When P4O6S4 (I-4c2) is calculated with r2SCAN+rVV10, the net spin moment is 0.00 μ_B/atom. We ran DFT (PBEsol) on hexagonal CaZnC$_{3}$ (P6/mmm, No. 191) and found that its net spin moment is 0.00 μ_B/atom. When orthorhombic Re$_{2}$O$_{3}$NF$_{2}$ (Pmmm, No. 47) is calculated with r2SCAN+rVV10, the net spin moment is 0.00 μ_B/atom. When tetragonal CuSe (P4/nmm, No. 129) is calculated with DFT (PBEsol), the net spin moment is 0.00 μ_B/atom. When cubic Cd$_{2}$Ta$_{2}$O$_{6}$Se (Fd-3m, No. 227) is calculated with r2SCAN meta-GGA, the net spin moment is 0.00 μ_B/atom. When tetragonal CsPt$_{6}$P$_{2}$ (I4/mmm, No. 139) is calculated with r2SCAN meta-GGA, the net spin moment is 0.00 μ_B/atom. When K2Lu3Zn6Ge4 (P-3m1) is calculated with r2SCAN meta-GGA, the net spin moment is 0.00 μ_B/atom. When hexagonal Ra$_{10}$V$_{6}$O$_{25}$ (P-6, No. 174) is calculated with r2SCAN meta-GGA, the net spin moment is 0.00 μ_B/atom. We ran r2SCAN meta-GGA on Sn6SiO8 (F-43m) and found that its net spin moment is 0.00 μ_B/atom. We ran r2SCAN meta-GGA on triclinic Ga$_{4}$Si$_{3}$O$_{8}$ (P-1, No. 2) and found that its net spin moment is 0.00 μ_B/atom. When orthorhombic SrPtS (Pnma, No. 62) is calculated with r2SCAN+rVV10, the net spin moment is 0.00 μ_B/atom. When cubic KHgF$_{3}$ (Pm-3m, No. 221) is calculated with r2SCAN meta-GGA, the net spin moment is 0.00 μ_B/atom. We ran r2SCAN+rVV10 on rhombohedral AlCrO$_{3}$ (R-3, No. 148) and found that its net spin moment is 0.00 μ_B/atom. When NaInO2 (R-3m) is calculated with HSE06 hybrid DFT, the net spin moment is 0.00 μ_B/atom. When Ti2RhH2 (I4/mmm) is calculated with r2SCAN meta-GGA (remark: the magnetic order is undecided), the net spin moment is 0.13 μ_B/atom. When tetragonal ordered K$_{0.2}$Na$_{0.8}$Cl (I4/m, No. 87) is calculated with r2SCAN meta-GGA, the net spin moment is 0.00 μ_B/atom.